Computed values

When a sheet of In3Ga5Se8 (+1% biaxial strain in its plane) is calculated with HSE06@PBE, the calculated smallest direct gap is 2.544 eV.
We ran GW (G0W0 from PBE) on ScSbSe₂Te (R3m) and found that its calculated smallest direct gap is 0.807 eV.
When InAl₂PAs₂ (I4̄m2) (P = 2 GPa) is calculated with revPBE, the calculated smallest direct gap is 1.391 eV.
We ran optB88-vdW on zinc-blende SiGe (F-43m) and found that its calculated smallest direct gap is 1.238 eV.
We ran HSE03 on Ge3CO8 (C2) (on the lattice of Si3CO8) and found that its calculated smallest direct gap is 5.136 eV.
Measurements on unstrained GeO2 (hexagonal, quartz type, P3121) find a band gap of 6.6 eV. When α-quartz GeO₂ (uniaxially strained by +1.5% along [112̄0]) is calculated with hybrid DFT (HSE06), the calculated smallest direct gap is 5.127 eV.
When Ga₂Al₂SbAs₃ (Fmm2) (P = 4 GPa) is calculated with HSE06@PBE, the calculated smallest direct gap is 1.542 eV.
When GeSi2N4 (Pm) (-2% uniaxial strain along [001]) is calculated with DFT-PBE, the calculated smallest direct gap is 3.530 eV.
We ran HSE06@PBE on In₂AlAs₃ (I4̄m2) and found that its calculated smallest direct gap is 0.979 eV.
In the lab, AgI (P63mc) shows a band gap of 2.8 eV (wurtzite, 300 K). We ran SCAN on β-AgI and found that its calculated smallest direct gap is 1.710 eV.
When ZrSi₂O₆ (C222) (lattice fixed to that of GeSi₂O₆) is calculated with DFT (LDA), the calculated smallest direct gap is 4.405 eV.
Measurements on unstrained CrSi2 (P6222) find a smallest direct gap of 0.67 eV (optical absorption). We ran DFT (LDA) on C40 CrSi₂ (uniaxially strained by +2.4% along [0001]) and found that its calculated smallest direct gap is 0.564 eV.